compound	symmetry	method	remark	E_form [eV/atom]
BaMg2LaFe	P4/mmm, tetragonal	HSE06	doubtful: it includes the strain energy of another functional's geometry	0.35
SnCd5SeTe5	Cm, monoclinic	PBEsol	-	-0.31
HfSiC2	R3m, rhombohedral	PBEsol	-	-0.09
TaPd6Al	P4/mmm	SG4	-	-0.62
NaAlSe2	I4/mcm, tetragonal	r2SCAN	-	-1.21
Ga4NAs2P	R3m, rhombohedral	r2SCAN	-	-0.29
Hf2ZrMoN2	Amm2, orthorhombic	HSE06	-	-1.03
Pu4BiP3	Pm-3m, cubic	PBEsol	-	-0.93
K3NaCl8F4	I4/mmm, tetragonal	vdW-DF2	doubtful: it includes the strain energy of another functional's geometry	-1.79
ordered Hf0.75Ti0.25S2	R-3m, rhombohedral	PET-OMat-S (machine-learned potential)	doubtful: it includes the strain energy of another functional's geometry	-1.49
Mn3Co2PtRu2	Fmm2, orthorhombic	PBEsol	not the ground state	0.02
V2Ru3	I4/mmm, tetragonal	RPA@r2SCAN	-	-0.17
PtCu5	P4/mmm	HSE06	-	-0.07
ordered Sr0.5Ca0.5As2	C2/m, monoclinic	vdW-DF3-opt1	-	-0.68
La2Sc4P2S	Cm, monoclinic	PBEsol	-	-1.12
W4Mn3	R-3m, rhombohedral	LDA	doubtful: it includes the strain energy of another functional's geometry	0.30
C10H9IN2O	P-1	r2SCAN+D4	doubtful: it includes the strain energy of another functional's geometry	-0.12
Ti2WFe3	P4/mmm, tetragonal	PBEsol	-	-0.25
Rb2CdPbTe4	P42/mcm	MS-B86bl	doubtful: it includes the strain energy of another functional's geometry	-0.54
Sc5Cu4Al	P4/mmm, tetragonal	r2SCAN+SOC	-	-0.33
NaAuO2	C2/m, monoclinic	HSE06	doubtful: it includes the strain energy of another functional's geometry	-0.74
Be2AlGaSi2As6	P1, triclinic	r2SCAN	-	-0.35
SrPdPt2O6	Cmmm, orthorhombic	r2SCAN	-	-1.21
TaW5Mo4	P4/mmm, tetragonal	r2SCAN	-	-0.04
Co2Pt3Ni2	I4mm, tetragonal	SevenNet-0 (machine-learned potential)	-	0.04
WV2CrN4	Cmmm, orthorhombic	PBEsol	-	-0.69
TlNiScF6	P312, trigonal	optB88-vdW	-	-3.04
BeHgCdS3	Imm2	LDA	doubtful: it includes the strain energy of another functional's geometry	-0.61
Au2Cu	Cmmm, orthorhombic	PBEsol	-	-0.03
POI3	Pmn21, orthorhombic	r2SCAN+D3(BJ)	-	-0.76
CuAu-ordered CuGaS2	P-4m2, tetragonal	WC	-	-0.66
NdMg2La	Fm-3m, cubic	PET-OMat-S (machine-learned potential)	not the ground state	-0.11